rhombohedral Zr2Zn15Al2 (space group R-3m, rhombohedral) was studied in DFT (r2SCAN), where its quadrupole coupling size (Al) equals 6.66 MHz and its highest NQR line (Al) equals 2.00 MHz. Within r²SCAN+rVV10, orthorhombic Cs2NaTlAs2 (space group Ibam, orthorhombic) is found to have a quadrupole coupling size (Na) of 2.02 MHz, a highest NQR line (Na) of 1.02 MHz, a field gradient Vzz (Tl) of 3.19 ×10²¹ V/m², a field gradient's asymmetry (Tl) of 0.74, a field gradient Vzz (As) of -18.8 ×10²¹ V/m² and a field gradient's asymmetry (As) of 0.00.